Computed values

MgTiO3 (magnesium titanate), freestanding sheet / PBEsol / mean NN distance: 1.905 Å / thickness between the outermost atoms: 3.009 Å / unit-cell edge length a: 5.143 Å / mean bond length at the Mg site for 3-fold coordination: 1.914 Å
rock salt zirconium nitride (space group Fm-3m), Vac_N×, cell size N_atoms = 32 / rev-vdW-DF2 / mean density of states in a window of roughly ±0.4 eV centred on E_F: 0.344 states/eV per atom
alpha-tin monoxide, freestanding sheet, 2 ML / optB88-vdW / conduction band minimum below the vacuum level: 3.17 eV; vs observed: SnO (P4/nmm): electron affinity = 3.8 eV (printed film about 4 nm thick, UPS)
tetragonal molybdenum digermanide, Pb_Mo, +1% biaxial strain in the (001) plane, 1/9 doping / PBEsol / substitution energy: 4.74 eV